DFT results

B2GP-PLYP-D3(BJ)//ωB97X-D3(BJ) run on the gas-phase dissociative ionization e⁻ + RuI2(CO)2 → RuI2(CO)⁺ + CO + 2 e⁻ (remark: not checked against measurements; a ground state's spin is unsure) finished: thermodynamic energy threshold E_thr at 0 K = 10.33 eV
r2SCAN+rVV10 run on amorphous SiO2 with a surface OH density of 4.1 nm⁻², C atom (in a molecule with no bond to the surface; bonded to H, O and 2 C) of intact adsorbed iPrOH, θ = 0.69 nm⁻² (remark: one small patch, and a learned potential made the glass; the surface is metastable, as it has a lower form) finished: C–H bond length = 1.10 Å, C–O bond length = 1.45 Å, min. C-C bond distance = 1.51 Å, length of the longest carbon–carbon bond = 1.52 Å, height h above the top non-H atom of the adsorbate-free slab = 0.1 Å
r2SCAN+rVV10//rev-vdW-DF2 run on breakdown of surface-bound CCCHCC to adsorbed CHCC and C2 fragments on (010)-oriented ScSi (Sc/Si surface termination, unit cell edges c < a < b) (remark: not checked against measurements; the program warned about an electronic state) finished: energy of reaction with all species adsorbed separately = -0.28 eV
DFT-PBEsol run on wurtzite-type GaN with calcium substituted on 12.5% and titanium on 12.5% of the cation sites, relaxed lattice parameters and positions (zero stress), one Ga36Ca6Ti6N48 SQS, no configurational averaging (remark: the same calculation in r2SCAN+rVV10 missed its lab check) finished: in-plane optical dielectric constant (perpendicular to c) = 6.45, ε_∞ parallel to c = 6.69
rev-vdW-DF2//r2SCAN+rVV10 run on hydroxylated monoclinic ZrO2 (-111) surface with a bridging OH density of 4.5 nm⁻², inhibitor layer of aniline (bound by aniline + OH* → C6H6N* + H2O), simulation cell cross-section 1.33 nm² (remark: r2SCAN+rVV10 missed its lab check on layers' densities and losses) finished: θ_sat, until sites run out or further molecules gain over 0.5 eV less than the first = 3.0 molecules per nm²
r2SCAN+rVV10 run on hydroxylated α-Al2O3(0001), with 15.3 bridging OH per nm², surface O atom (bonded to H and Al, and to Al of the adsorbate; donating 2 H bonds to O; 0.2 Å above the adsorbate-free surface's top heavy atom) beside the adsorbed product of the step O-H* + O-AlEt2* → (O)2AlEt* + C2H6 (earlier: AlEt3 monomer binds at O-H and loses Et as C2H6), coverage 0.73 per nm² (remark: the product may have lower forms) finished: O–H bond length = 0.98 Å, O–Al bond length = 1.87 Å, bond length between surface O and adsorbate Al = 1.87 Å, shortest H···acceptor distance for H-bonds donated to O = 2.06 Å
r2SCAN+rVV10 run on AlN(10-10) with all Al on-top sites singly occupied by NH2 and all N on-top sites by H, band of the antisymmetric N-H stretch of NH2 bonded to Al (one mode per cell) at the reacting site after the step N-H* + Hf(NEtMe)4 → N-Hf(NEtMe)3* + HNEtMe, supercell cross-section 0.9 nm² (remark: the product may have lower forms) finished: mean bond distance of the stretching bonds = 1.012 Å
ωB97M-V//ωB97X-D3(BJ) run on gaseous SiCl2(NMe3), name: dichloro(trimethylamine)silicon finished: Si 3s weight in the hole orbital created by vertical ionization = 32 %, Si 3p weight in the hole orbital created by vertical ionization = 32 %, Cl 3p weight in the hole orbital created by vertical ionization = 26 %, N 2p weight in the hole orbital created by vertical ionization = 4 %, RMS radius of the vertically ionized orbital = 1.9 Å
DFT-r2SCAN run on gamma-titanium monoaluminide (P4/mmm) (remark: not checked against measurements) finished: Ti s-state weight in the summed PDOS at E_F = 4 %, Ti p-state weight in the summed PDOS at E_F = 1 %, Ti d-state weight in the summed PDOS at E_F = 81 %, Al s-state weight in the summed PDOS at E_F = 1 %, Al p-state weight in the summed PDOS at E_F = 11 %, Al d-state weight in the summed PDOS at E_F = 1 %
r2SCAN-D4//ωB97X-D3(BJ) run on gaseous MoCp2(NH2)2⁻, doublet, anion of: diamidobis(cyclopentadienyl)molybdenum (remark: a ground state's spin is unsure) finished: electronic spin-state splitting E_quartet − E_doublet = 0.08 eV
LAK on r2SCAN geometries run on a-InGaZnO4 model prepared by cooling at 270 K/ps, In atom (bonded to 5 O; to 6 O without the defect; 2.15 Å from the defect) at an O vacancy holding one H (charge +1; as H on metal; the missing O was bonded to 2 In and 2 Ga; nearest metals Ga at 1.9 Å, In at 2.2 Å, Ga at 2.6 Å, In at 2.8 Å and In at 3.5 Å) (remark: such values missed their lab check, which had only other elements; a learned potential made the glass) finished: ¹¹⁵In nuclear quadrupole coupling constant (C_Q) = 227 MHz
RPBE//rev-vdW-DF2 run on reaction Ti(N(CH3)2)3(Cp)* → Ti(CH3NCH2)(N(CH3)2)2(Cp)* + H* on Al-terminated Al3Ti(110) finished: E_TS − E(gas-phase reactant) = 2.20 eV
scalar-relativistic r2SCAN run on an isolated pair of neutral Fe and Xe atoms, lowest electronic state found, relative to the separate atoms (remark: not checked against measurements) finished: E_int at R = 0.7 Å = 664.1 eV, E_int at R = 0.8 Å = 412.8 eV, E_int at R = 0.9 Å = 259.6 eV, E_int at R = 1 Å = 162.4 eV, E_int at R = 1.1 Å = 104.3 eV, E_int at R = 1.2 Å = 69.90 eV
HSE06 (partly with r2SCAN force constants) + T-matrix run on 3C-carborundum (F-43m), H_C, charge state 0, 1 unpaired spin, H displaced from the lattice site (remark: not checked against measurements; leaves out scattering by the defect's spin or reorientation; from a small supercell, whose images affect the defect strongly) finished: frequency of resonant phonon scattering = 4.2 THz
ωB97M-V//ωB97X-D3(BJ) run on I⁺ elimination from RuI2⁺ in vacuum to yield RuI (remark: not checked against measurements; includes a large, rough spin-orbit shift; a ground state's spin is unsure) finished: dissociation energy D_0 = 3.71 eV
r2SCAN+rVV10 run on initially bare MgO(100), after replacing 11.4 O per nm² by 2 F each, 1.41 nm² cell (remark: a rebuilt layer, which a real surface needn't reach; the slab may be too thin) finished: no. of broken back bonds (whole cell) = 12
LC-ωPBE-D3(BJ)/SMD//B3LYP-D4 run on reaction of liquid water with Si(GeH3)3-H (a cluster model of SiGe) that breaks the Si-H bond, associative reaction in pure water with 3 more waters included explicitly (remark: this method missed its lab check) finished: effective activation Gibbs energy at 25 °C (maximum rise above the lowest preceding minimum, reactants included) = 145.9 kJ mol⁻¹, per-bond log10 TST rate (rate in s⁻¹) in water alone at T = 25 °C = -12.8
PBE0-D3(BJ) run on gaseous Pt(PF3)4 finished: magnitude of the electric dipole moment, μ = 0.00 D, HOMO energy level = -8.06 eV, calculated HOMO-LUMO gap = 7.44 eV, zero-point energy (ZPE) = 111.4 kJ mol⁻¹, standard molar entropy at 298 K = 619 J/(mol K)
harmonic transition-state theory on r2SCAN+rVV10//rev-vdW-DF2 run on reaction cyclo[C(CH3)CH2CH2CHCH]* → MeCpH* + H* on Si-terminated PtSi(011) (axes b < a < c), MeCpH: 1-methylcyclopentadiene (remark: the same calculation in rev-vdW-DF2 missed its lab check on barriers) finished: 200 °C forward rate constant, log10(k/s⁻¹) = 3.8, 300 °C forward rate constant, log10(k/s⁻¹) = 5.6, 400 °C forward rate constant, log10(k/s⁻¹) = 6.8, log10 of the reverse rate coefficient in s⁻¹ per surface site at 300 °C, for unit coverages of the reacting species = 0.1
rev-vdW-DF2 run on transition state for S penetration into the Ir(111) surface, S areal density 1.7 nm⁻², path endpoints: lowest-energy subsurface sites ≤ 2.15 Å and 2.15–4.3 Å deep (remark: the saddle leads to a state with a displaced host atom) finished: lower of the two S vibrational frequencies perpendicular to the path (host atoms fixed) = 291 cm^-1, higher frequency of the two S modes orthogonal to the reaction coordinate in a rigid host = 487 cm^-1
BEEF-vdW + harmonic transition-state theory on rescaled rev-vdW-DF2 geometries and vibrations run on outward diffusion of N at the Si-terminated hexagonal MoSi2(10-11) surface, 1.4 N atoms/nm², from its most stable site up to 2.15 Å deep to that on the surface (remark: not checked against measurements) finished: decadic logarithm of the 200 °C rate coefficient in s⁻¹ = 11.6, decadic logarithm of the 300 °C rate coefficient in s⁻¹ = 11.8, decadic logarithm of the 400 °C rate coefficient in s⁻¹ = 12.0
DFT-PBEsol run on zinc-blende GaAs (F-43m), Ti on Ga's site, charge +1 (remark: from a small supercell, whose images affect the defect strongly) finished: isotropic on-site force constant of Ti = 11.9 eV/Å²
PBEsol on r2SCAN geometries run on carbon (C) (Fd-3m), CTB on (111), ε_∥ = +2% (biaxial, in-plane, tension positive) (remark: not checked against measurements) finished: fault energy per unit area = 157 mJ/m²
DFT-PBEsol run on polar Pca2₁ phase of ZrO2 with 6.25 cat.% Er and compensating vacancies on 1.56% of O sites, (001)-oriented film, ε = -2% (biaxial), one Zr30Er2O63 special quasirandom structure, monodomain, x1 along the long cell axis, x3 along P referenced to fluorite (remark: not checked against measurements; functionals disagree widely) finished: piezoelectric coefficient e33 = -0.79 C/m²
LC-ωPBE-D3(BJ)/SMD//B3LYP-D4 run on aqueous cleavage of the Si-O bond of Si(C3H7)(OH)2-OSiH3 (a cluster model of a low-k film or a silane's monolayer) by HF with H3O⁺, extra explicit H2O: 3, etchant: 1 mol/L, preassociated, mechanism: associative (remark: this method missed its lab check; in ωB97M-V/SMD it lies below a neighboring minimum, so is no barrier from that side) finished: Gibbs energy ΔG of the Si–O bond-breaking transition state TS3 at 25 °C referenced to infinitely separated reactants = 55.0 kJ mol⁻¹
RPBE//r2SCAN+rVV10 run on chlorinated (-111) facet of m-HfO2 carrying 9.2 Cl per square nanometre, reaction HfI2* + Cl* + HI(g) → HfI3* + HCl(g) at a top Hf atom (originally bonded to 4 O and 3 Cl), 1.31 nm^2 surface supercell (remark: not checked against measurements; includes the strain of a crowded layer; may include a rearrangement of the surface) finished: reaction energy of the ligand's uptake = -0.46 eV
DFT-PBEsol run on Si(100)-(2×1), with one H on each dimer atom, band of the C-H stretch of CH2 bonded to C and N (the lower in wavenumber of 2 such; one mode per cell) at the reacting site after the step Si-H* + Hf(NEtMe)4 → Si-NEtMe* + HfH(NEtMe)3, 1.2 nm² cell (remark: the product may have lower forms) finished: harmonic normal-mode frequency = 2854 cm^-1
a collision-limit estimate on ωB97M-V//PBE0-D3(BJ) run on the gas-phase reaction ZnPh2 → ZnPh + Ph (remark: not checked against measurements) finished: log10 k_∞ (s⁻¹), upper bound, 200 °C = -19.0, log10 k_∞ (s⁻¹), upper bound, 300 °C = -12.2, log10 k_∞ (s⁻¹), upper bound, 400 °C = -7.4
rev-vdW-DF2 run on CHNH2* on Si-terminated TiSi2(021) (C49 phase, cell with a < c < b) finished: shortest C-Si distance (adsorbate C, surface Si) = 1.82 Å, shortest C-Ti distance (adsorbate C, surface Ti) = 2.30 Å, shortest N-Ti distance (adsorbate N, surface Ti) = 2.28 Å, C–H bond distance in the adsorbate = 1.09 Å, C–N bond distance in the adsorbate = 1.39 Å, d_max(N-H) within the adsorbate = 1.03 Å
r2SCAN+rVV10//rev-vdW-DF2 run on reaction MoH2(EtCp)2(g) + 14 H2O2(g) → Mo(s) + 14 CO2(g) + 24 H2(g) (remark: this method missed its lab check, putting depositions too far uphill) finished: reaction energy (electronic) = -33.97 eV, ΔG_rxn (200 °C, each gas at 1 bar) = -51.37 eV, ΔG_rxn (300 °C, each gas at 1 bar) = -54.07 eV, ΔG_rxn (400 °C, each gas at 1 bar) = -56.81 eV
ωB97M-V/SMD//B3LYP-D4 run on aqueous cleavage of the Si-Si bond of SiH(OH)-SiH2 in the ring SiH(OH)(SiH2)3 (a cluster model of amorphous silicon) by HF, 3 additional explicit H₂O, etchant at 1 mol L⁻¹, associative reaction path (remark: this method missed its lab check) finished: ΔG of the reactant complex vs. separated reactants (25 °C) = 21.7 kJ mol⁻¹, free energy of TS1 (Si–F formation with H transfer) relative to the isolated reactants at 25 °C = 54.6 kJ mol⁻¹, free energy of intermediate 1 (adduct) at 25 °C with respect to the separated reactants = 38.1 kJ mol⁻¹, free energy of the second transition state (Si–Si bond breaking) with respect to the isolated reactants at 25 °C = 48.9 kJ mol⁻¹, Gibbs free energy of the second intermediate (bond cleaved, new group on the central atom) relative to the separated reactants at 25 °C = 15.5 kJ mol⁻¹, Gibbs free energy of the product complex relative to the separated reactants at 25 °C = -136.6 kJ mol⁻¹
DFT-PBEsol run on ZrN (Fm-3m), randomly placed Cl atoms on N sites, 2.9 per 100 lattice sites, or 6% of the N sites finished: rms displacement u_rms of atoms from their lattice sites = 0.10 Å, largest principal strain against the perfect crystal at equal volume (in any cell, uncertain by up to 2 points) = 0.3 %